Calculated properties

When CaAsO3 (R-3) is calculated with SevenNet-l3i5+D3(BJ) (machine-learned potential), the elastic constant C11 is 248.4 GPa, the elastic constant C12 is 137.1 GPa, the elastic constant C13 is 87.13 GPa, the elastic constant C33 is 217.0 GPa and the elastic constant C44 is -12.95 GPa.
When CH₇N₇O₄ (Pc) (under biaxial strain of -1% in the (001) plane) is calculated with r²SCAN+D3(BJ) (remark: doubtful), the hole mass (harmonic mean over directions) is 4.361 m_e.
We ran DFT-r2SCAN on Ga₆AlN₃As₄ (Imm2) ([010], [001] shear strain component = +3.38%) (remark: doubtful: the gap is so narrow that the bands may be crossed or inverted) and found that its calculated band gap is 0.0 eV.
When TlSe-type InGaSe2 (I4/mcm) is calculated with r²SCAN+D3(BJ), the calculated band gap is 0.0 eV.
When C₆H₄N₂Se (P2₁/c) (P = 6 GPa) is calculated with DFT (LDA), the hole mass (harmonic mean over directions) is 3.096 m_e.
We ran DFT-r2SCAN on ordered ZnS₀.₅Se₀.₅ (Cm) (uniaxially strained by +1% along [100], zero transverse strain) and found that its electron effective mass is 0.16 m_e.
We ran DFT-PBEsol on RhMn₃Ag₂ (Pm) and found that its lattice constant a is 4.631 Å, its lattice constant b is 4.509 Å, its lattice constant c is 4.767 Å, its density is 9.220 g/cm³, its mean distance to the nearest neighbour is 2.644 Å and its β of the conventional cell is 119.0 °.
We ran DFT-HSE06 on AsSb2Se4 (R-3m) (remark: doubtful: it includes the strain energy of another functional's geometry) and found that its formation energy is -0.1 eV/atom.
We ran rVV10 on ZrCoSi (Pnma) (+3% biaxial strain in the (100) plane) and found that its calculated band gap is 0.0 eV.
When Ge₂BiSb₃Te₈ (Pm) is calculated with r²SCAN+rVV10, the lattice constant a is 7.393 Å, the lattice constant b is 4.267 Å, the lattice constant c is 14.24 Å, the density is 6.530 g/cm³, the mean distance to the nearest neighbour is 2.958 Å and the β of the conventional cell is 99.97 °.
We ran PBEsol+DMFT on Ni₂CrTaO₆ (R3) and found that its calculated band gap is 2.8 eV.
We ran WC on Pd₃Cu₃Au₂ (Cmmm) ((001)-plane biaxial strain: +2%, cell clamped out of plane) and found that its density of states within about 0.2 eV of the Fermi level is 0.474 states/eV per atom, its energy relative to the unstrained cell is 12.43 meV/atom and its mean in-plane stress, positive in tension is 6.431 GPa.